When Li₄MgGe₂TeSe₆ [Cc, no. 9] is calculated with derived from HSE06, and from the study of doping limits (r2SCAN, against HSE06's band edges), the span between the two doping limits is 0.88 eV.
When Sr11EuBi12Cu12S36 [Pm] is calculated with DFT (r2SCAN), the computed band gap is 0.21 eV.